Simulation summary

| Compound | Symmetry | Case | Theory | Remark | Result | lab value |
|---|---|---|---|---|---|---|
| AlB$_{3}$P$_{4}$ | Cm | +1.6% biaxial strain in the (010) plane | r²SCAN | - | longest distance from P to its first shell of neighbours 2.327 Å; strain normal to the (010) plane -0.484 % | - |
| ScAlN$_{2}$ | I4$_{1}$/amd | -1.5% biaxial strain in the (110) plane | HSE | - | volume 9.7 Å³ per atom | - |
| hcp Pb | P63/mmc | started as C2/m | DFT-LDA | - | transverse speed of sound in a polycrystal 1.085 km/s; elastic Debye temperature 118.7 K | Pb (Fm-3m): transverse speed of sound = 0.7 km/s (isotropic); Pb (fcc, Fm-3m): Debye temperature = 88 K |
| Fe$_{6}$CoNi$_{2}$Pd$_{3}$ | C2/m | - | DFT-LDA | - | net magnetic moment 1.62 μB per atom | - |
| NbWMoFe | Imm2 | - | r²SCAN | - | lattice constant a 4.423 Å; lattice constant b 4.424 Å; lattice constant c 6.257 Å; density 11.62 g/cm³; mean distance to the nearest neighbour 2.709 Å; mean distance from Fe to its 8 nearest neighbours 2.709 Å | - |
| YTa2Si2C | P4/mmm | - | r²SCAN | - | density 8.560 g/cm³; mean distance to the nearest neighbour 2.305 Å; lattice constant a 4.267 Å; lattice constant c 5.530 Å; mean distance from the Ta site to its 2 nearest neighbours 2.133 Å | - |
| TeAsCl | P3m1 | - | DFT-LDA | without LO-TO splitting | highest zone-center phonon frequency 246 cm⁻¹ | - |
| RbNa2SbO4 | I-42m | - | mTASK | doubtful | hole mass (harmonic mean over directions) 4.113 m_e | - |
| LuGa2AlO6 | R-3 | - | WC | - | hole mass (harmonic mean over directions) 2.190 m_e | - |
| La$_{2}$GeMoO$_{8}$ | I$\bar{4}$ | - | GGA-PBEsol | - | volume 13.4 Å³ per atom | - |
| Zn4SSeTe2 | #8 | - | DFT-LDA | doubtful: it includes the strain energy of another functional's geometry | formation energy -0.50 eV per atom | - |
| Hf$_{6}$PtAl$_{2}$ | P$\bar{6}$2m | -3% biaxial strain in the (11-20) plane, other dimensions held | HISS | - | calculated band gap 0.00 eV | - |
| ZrVCSi | P$\bar{3}$m1 | - | GGA-PBEsol | - | elastic constant C33 313.8 GPa; elastic constant C44 158.4 GPa; Poisson's ratio (Hill average) 0.236; longitudinal speed of sound in a polycrystal 7.740 km/s; transverse speed of sound in a polycrystal 4.551 km/s; elastic Debye temperature 632.4 K | - |
| CaInGa$_{2}$ | Cmcm | - | r2SCAN+rVV10 | - | formation energy -0.41 eV per atom | - |
| Sc$_{2}$GaAl$_{3}$P$_{6}$ | P31m | - | HSE | doubtful | mean electron effective mass 1.82 electron masses | - |
| Sr$_{2}$TeI$_{2}$ | P$\bar{3}$m1 | +2% biaxial strain in the (0001) plane | HSE06+D3 | - | volume 44.0 Å³ per atom | - |